Simulation summary

## SrLaPTe [R3m]
HSE06+D3 results
calculated E_gap: 1.28 eV

## SrPt2As2 [I4/mmm]
r²SCAN results
net magnetization: 0.00 μB/atom

## SmRu2Si2 (001) [P2_1/m], alternative termination
r²SCAN results
surface energy γ: 1.78 J/m²

## Ag4MoO5 [I-4]
r2SCAN+U results
shear modulus: 7 GPa
E-modulus: 19 GPa

## CdSiP2 [Pna2_1]
r2SCAN+rVV10 results
shear modulus: 41 GPa
E-modulus: 107 GPa

## CaMgSnS4 (120) [Pnma]
r2SCAN+rVV10 results
ionization energy: 6.13 eV

## TlVO3 [P2_1/m]
r²SCAN results
V/N: 16.5 Å^3/atom

## CaOs2Si2 [I4/mmm]
r²SCAN results
net magnetization: 0.00 μB/atom

## TiGeO4 [I-4m2]
r²SCAN results
remark: no self-trapped carrier was found
electron self-trapping energy: 0.00 eV

## SrNiO2 [Pmmm]
r2SCAN+U results
calculated Eg^dir: 1.63 eV

## Nb5WOs2 [R-3m], oxygen in an interstitial position
r²SCAN results
single-atom oxygen binding energy in the host: 1.41 eV
ΔV on adding one O atom: 8.3 Å3
Δμ_tot of the cell upon incorporation of a single O atom: 0.00 μ_B

## Li3Pr3W2O12 [Ia-3d]
r²SCAN results
shear modulus: 72 GPa
E-modulus: 183 GPa